formula; symmetry; system; functional; remark; result
trigonal PbSi5C3Ge3; P3m1, trigonal; +1.5% [1-100] uniaxial strain; PBEsol; -; "D(E) averaged from about 0.4 eV below to about 0.4 eV above EF 0.112 states/eV per atom; E_strain 1.638 meV per atom; σ (uniaxial, tension positive) 2.132 GPa"
monoclinic SnSi2Ge3; Cm, monoclinic; Cm atomic arrangement; PBE; -; heat of formation 0.07 eV per atom
orthorhombic SrZrO3; Imma, orthorhombic; keeping the SrRuO3 lattice; PBE; -; "average nearest-neighbor distance 2.096 Å; ⟨d⟩ from the Zr site to its 6 NNs 2.033 Å"
hcp Cu; P63/mmc; -2% biaxial strain in the (0001) plane; PBEsol; -; "D(E) averaged from about 0.2 eV below to about 0.2 eV above EF 0.319 states/eV per atom; mean Fermi speed 10.21 10⁵ m/s; E_strain 10.96 meV per atom; mean in-plane stress (negative in compression) -7.839 GPa"
tetragonal AuAg2AsS4; P-42m, tetragonal; -; PET-OMat-S (machine-learned potential); -; mean atomic volume 23.1 Å³/atom
CdSn2ZnO4; P4mm; at 1.5 GPa; PBE+D3(BJ); -; "cell length a 3.973 Å; unit-cell edge length c 15.69 Å; mass density 6.426 g/cc; average nearest-neighbor distance 2.168 Å; distance from cadmium to the closest atom in its first coordination shell 2.175 Å; maximum first-shell Cd–neighbour separation r_max 2.183 Å"
tetragonal In2MnSnTe4; I-42m, tetragonal; -; PBE; -; max. atomic spin moment ms 3.947 μ_B
Ag2Bi; P6/mmm; -; LDA; doubtful; D(E) averaged from about 0.2 eV below to about 0.2 eV above EF 0.418 states/eV per atom